DFT results

formula; space group; functional; remark; calculated direct band gap [eV]
Pb3SnI8; P2/m; PBE0@PBE; doubtful: the step to a band edge, which was taken from another method's bands, may not hold here; 3.330
WSeTe; P63mc, #186; DFT (PBEsol); -; 1.188